Calculated properties

crystal	symmetry	method	remark	result
AuLi4NI2	Immm	rev-vdW-DF2	doubtful	hole effective mass mh* harmonically averaged over directions 0.793 m0
Zn2Mg2SeTe3	P-4m2	DFT (PBEsol)	-	hole effective mass mh* harmonically averaged over directions 0.313 m0; polycrystalline shear modulus in the Voigt-Reuss-Hill approximation 16.02 GPa; Young's modulus (Voigt–Reuss–Hill average) 42.98 GPa; elastic stiffness coefficient c11 72.97 GPa; elastic stiffness coefficient c12 23.00 GPa
Ca2SiSe2S2	Cc	EV93	-	hole effective mass mh* harmonically averaged over directions 1.265 m0
AuCsSe	Cmcm	MS2	-	hole effective mass mh* harmonically averaged over directions 0.917 m0